Simulation summary

With PET-OMat-S (machine-learned potential), we obtain for Cu2SnSiO6 (space group Pmm2) (+2.25% shear strain between [100] and [010]) (remark: not the ground state) an energy relative to the unstrained cell of 0.458 meV/atom and a shear stress of 0.471 GPa.